Simulation summary

ZrRu2/diamond(111) interface by DFT (r2SCAN) => interface energy 2.96 J m-2
Y5Ge3/GaSb(100) interface by DFT (r2SCAN) => interface energy -0.35 J m-2
Hf2Si/Si(110) interface, with Y segregated at the interface by DFT (r2SCAN) => interface energy 0.53 J m-2
ZrNi on N-terminated diamond(110) by DFT (r2SCAN) => interface energy 4.71 J m-2
ScIr/4H-SiC(000-1) interface by DFT (r2SCAN) => interface energy 1.71 J m-2
TiAl3/InGaP2(110) interface by DFT (r2SCAN) => interface energy 0.57 J m-2
MoPt2Si3/BeTe(001) interface by DFT (r2SCAN) => interface energy 1.23 J m-2
Ir/CdSe(000-1) interface by DFT (r2SCAN) => interface energy 1.67 J m-2
HfW2/c-BN(001) interface by DFT (r2SCAN) => interface energy 3.35 J m-2
Pt3Ga/AlGaN2(000-1) interface by DFT (r2SCAN) => interface energy 1.26 J m-2
YSb on 3C-SiC(110) by DFT (r2SCAN) => interface energy 2.51 J m-2
YRh on 3C-SiC(110) by DFT (r2SCAN) => interface energy 1.77 J m-2